Calculated properties

| compound | space group | functional | ρ [g/cm³] | energy above the convex hull of competing phases [meV/atom] | cohesive energy (E_coh) [eV per atom] |
|---|---|---|---|---|---|
| silver mercury indium selenide AgHg2InSe4 | I-42m, tetragonal | DFT-r2SCAN | 6.77 | 4 | 2.43 |